According to HSE06, the Mg–Zn complex (MgAl–ZnAl) in 2H-AlN (charge +1, spin 3/2, about C1 symmetry, nucleus: Al with 4 N at 1.87 to 1.91 Å, 1.91 Å from the atom with the most spin, mean of 2 alike) (remark: the ground state is unsure; the isotropic part lacks core polarization) has a ²⁷Al isotropic hyperfine coupling constant of -8.52 MHz and a ²⁷Al dipolar hyperfine coupling b (A∥ = a_iso + 2b) of 0.37 MHz.

According to DD-PBE0 on HSE06 geometries, the Ca–Cl complex (CaAl–ClO) in corundum (Al2O3) (charge +1, spin 1/2, about C1 symmetry, nucleus: Al with 6 O at 1.78 to 2.22 Å, 2.22 Å from the atom with the most spin) (remark: the isotropic part lacks core polarization) has a ²⁷Al isotropic hyperfine coupling constant of -24.5 MHz and a ²⁷Al dipolar hyperfine coupling b (A∥ = a_iso + 2b) of 0.49 MHz.